Calculations on ordered Ga$_{0.5}$Al$_{0.5}$N [Pm] (-2.4% (010) biaxial strain) with PBEsol yield an electron effective mass of 0.26 m_e.

With PBEsol, we obtain for W$_{2}$CdZnO$_{6}$ [R32] (-1.5% (0001) biaxial strain) a strain normal to the (0001) plane of 2.893 %.

With PBEsol, we obtain for NiAs$_{2}$O$_{6}$ [P$\bar{3}$1m] a formation energy of -1.17 eV/atom.

With PBEsol, we obtain for W3MoGeSi7 [Cm] (+1.2% biaxial strain in the (001) plane) a volume of 13.8 Å³/atom.

With PET-MAD-S 1.6 (machine-learned potential), we obtain for NaCl-type BiLa (keeping the LaSb lattice) a shear modulus (Hill average) of 25.83 GPa, a Young's modulus (Hill average) of 65.14 GPa, an elastic constant C11 of 119.0 GPa, an elastic constant C12 of 8.57 GPa and an elastic constant C44 of 14.68 GPa.

Calculations on Ni$_{2}$PBr [R3m] with PBE yield a formation energy of -0.05 eV/atom.

With PBEsol, we obtain for GaCo$_{3}$Mn$_{3}$Si [P4mm] a density of states within about 0.2 eV of the Fermi level of 0.816 states/eV per atom, a spin polarisation near the Fermi level of -6.91 % and a largest spin moment on one atom of 1.950 μB.

Experimentally, unstrained LuLaO3 (perovskite, Pnma) has an optical gap of 5.6 eV. With PBE0@PBE, we obtain for LuLaO$_{3}$ [P3m1] (under uniaxial strain of +2% in the [0001] direction) (remark: doubtful: the k-points may have missed a band edge, or a crossing of bands) a calculated band gap of 6.79 eV.